Task: estimate the r2SCAN+rVV10 result for Ba4BiAsO in Cmcm.
Answer: average volume per atom 34.9 Å³/atom

Q: What does r2SCAN+rVV10 give for rhombohedral Tl₃Tm₃PaS₈ in R3̄m?
A: The average volume per atom is 26.9 Å³/atom.

Q: What does DFT-r2SCAN give for rhombohedral Li₄Sc₃PaS₈ in R3̄m?
A: The average volume per atom is 18.7 Å³/atom.

Task: estimate the DFT-r2SCAN result for tetragonal YCuAl₃ in I4mm.
Answer: average volume per atom 18.1 Å³/atom

Task: estimate the r2SCAN+rVV10 result for monoclinic Tl₂SrNb₂O₇ in C2/m.
Answer: average volume per atom 14.9 Å³/atom

Q: What does DFT-r2SCAN give for Cu2CdO3 in Pmmn?
A: The average volume per atom is 11.8 Å³/atom.

Q: What does r2SCAN+U+rVV10 give for cubic K₂NaFeCl₆ in Fm3̄m?
A: The average volume per atom is 25.3 Å³/atom.

Task: estimate the r2SCAN+rVV10 result for tetragonal BaSr₂InO in P4/mmm.
Answer: average volume per atom 29.5 Å³/atom